Computed values

- the gas-phase dissociative ionization e⁻ + ScCp2(SH) → ScCp(SH)⁺ + Cp + 2 e⁻: PBE0-D3(BJ)//ωB97X-D3(BJ) (remark: not checked against measurements) 0 K thermochemical limit for the reaction 10.17 eV
- the gas-phase dissociative ionization e⁻ + AsCl2(OiPr) → AsCl(OiPr) + Cl⁺ + 2 e⁻: r²SCAN-D4//ωB97X-D3(BJ) (remark: not checked against measurements) 0 K thermochemical limit for the reaction 16.44 eV
- gas-phase dissociative ionization e⁻ + PCl2(hmds) → PCl(hmds) + Cl⁺ + 2 e⁻, hmds: bis(trimethylsilyl)amido: ωB97M-V//ωB97X-D3(BJ) (remark: not checked against measurements) 0 K thermochemical limit for the reaction 16.43 eV
- the gas-phase dissociative ionization e⁻ + SeMe(NiPr2) → SeMe + NiPr2⁺ (rearranged) + 2 e⁻: B2GP-PLYP-D3(BJ)//ωB97X-D3(BJ) (remark: not checked against measurements) 0 K thermochemical limit for the reaction 6.55 eV
- gas-phase dissociative ionization e⁻ + Cr(C2Me2)(CO)4 → Cr(CO)4⁺ + MeC≡CMe + 2 e⁻, C2Me2: 2-butyne: B2GP-PLYP-D3(BJ)//ωB97X-D3(BJ) (remark: not checked against measurements; a ground state's spin is unsure) 0 K thermochemical limit for the reaction 10.11 eV
- gas-phase dissociative electron attachment e⁻ + BMe2Ph → BMePh + CH3⁻: ωB97M-V//ωB97X-D3(BJ) (remark: not checked against measurements) 0 K thermochemical limit for the reaction 4.46 eV
- the gas-phase dissociative electron attachment e⁻ + Si(OMe)3(dmp) → Si(OMe)2(dmp) + OCH3⁻, dmp: 3-dimethylaminopropyl: r²SCAN-D4//ωB97X-D3(BJ) (remark: not checked against measurements) 0 K thermochemical limit for the reaction 3.34 eV
- the gas-phase dissociative electron attachment e⁻ + SiF3(OAc) → SiF2(OAc)⁻ + F: CCSD(T)//ωB97X-D3(BJ) (remark: not checked against measurements) 0 K thermochemical limit for the reaction 4.58 eV
- gas-phase dissociative ionization e⁻ + Ru(dmae) → Ru + dmae⁺ (rearranged) + 2 e⁻, dmae: 2-dimethylaminoethoxo: CCSD(T)//ωB97X-D3(BJ) (remark: not checked against measurements; a ground state's spin is unsure; spin-contaminated; an atom's spin-orbit lowering may be too small) 0 K thermochemical limit for the reaction 8.03 eV
- gas-phase dissociative electron attachment e⁻ + La(NEtMe)2(OH) → La(NEtMe)(OH) + NEtMe⁻: B2GP-PLYP-D3(BJ)//ωB97X-D3(BJ) (remark: not checked against measurements) 0 K thermochemical limit for the reaction 2.86 eV
- gas-phase dissociative ionization e⁻ + Rh(CO)(PMe3) → Rh(PMe3)⁺ + CO + 2 e⁻: CCSD(T)//ωB97X-D3(BJ) (remark: not checked against measurements) 0 K thermochemical limit for the reaction 8.04 eV
- gas-phase dissociative ionization e⁻ + AlMe(dmae) → AlMe + dmae⁺ (rearranged) + 2 e⁻, dmae: 2-dimethylaminoethoxo: CCSD(T)//ωB97X-D3(BJ) (remark: not checked against measurements) 0 K thermochemical limit for the reaction 8.76 eV
- gas-phase dissociative ionization e⁻ + HfCl2(NMe2)2 → HfCl2(NMe2) + NMe2⁺ (rearranged) + 2 e⁻: r²SCAN-D4//ωB97X-D3(BJ) (remark: not checked against measurements) 0 K thermochemical limit for the reaction 9.92 eV
- the gas-phase dissociative electron attachment e⁻ + MgCp2(NH3) → MgCp2⁻ + NH3: r²SCAN-D4//ωB97X-D3(BJ) (remark: not checked against measurements) 0 K thermochemical limit for the reaction 0.62 eV
- gas-phase dissociative electron attachment e⁻ + ZrH(vinyl)3 → ZrH(vinyl)2 + C2H3⁻: ωB97M-V//ωB97X-D3(BJ) (remark: not checked against measurements) 0 K thermochemical limit for the reaction 2.75 eV
- the gas-phase ion-pair formation e⁻ + Pt(MeCp)Me → Pt(MeCp)⁺ + CH3⁻ + e⁻: CCSD(T)//ωB97X-D3(BJ) (remark: not checked against measurements; a ground state's spin is unsure) 0 K thermochemical limit for the reaction 9.60 eV